{"compound": "GaMg3N", "space_group": "Pm-3m, No. 221", "method": "WC", "DOS near EF (about ±0.2 eV) [states/eV per atom]": 0.308}
{"compound": "Al2RuRh", "space_group": "Fm-3m, No. 225", "method": "DFT (r2SCAN)", "volume [Å3/atom]": 13.2}
{"compound": "GaPd2La", "space_group": "P63/mmc, No. 194", "method": "HSEsol", "DOS near EF (about ±0.2 eV) [states/eV per atom]": 0.393}
{"compound": "SrCaNCl", "space_group": "R3m", "method": "DFT (PBEsol)", "volume [Å3/atom]": 20.4}
{"compound": "ZnPd5Se", "space_group": "P4/mmm, No. 123", "method": "DFT (r2SCAN)", "ΔHf [eV atom⁻¹]": -0.35}
{"compound": "ZnInScSe3", "space_group": "Cmcm, No. 63", "method": "MACE-MPA-0 (machine-learned potential)", "ΔHf [eV atom⁻¹]": -1.00}
{"compound": "Hf2TaSn", "space_group": "Cmcm", "method": "MACE-MPA-0 (machine-learned potential)", "volume [Å3/atom]": 20.4}
{"compound": "HgCdSTe", "space_group": "Pmm2, No. 25", "system": "(001)-plane biaxial strain: +1.6%, cell clamped out of plane", "method": "DFT (r2SCAN)", "remark": "doubtful: the gap is so narrow that the bands may be crossed or inverted", "computed band gap [eV]": 0.04}